Q: What does PBEsol on rescaled r2SCAN geometries give for a freestanding (001) thin film (t = 0.7 nm) of diplatinum silicide (Pt₂Si) (I4/mmm) (5 atomic planes thick, silicon outermost on each side) (remark: not checked against measurements)?
A: The energy per atom relative to the bulk crystal at 0 K (excess atoms referenced to diamond-structure Si) is 0.332 eV/atom and the 0 K surface excess energy per nominal area with a diamond-cubic silicon reservoir for off-stoichiometric atoms is 1.20 J/m2.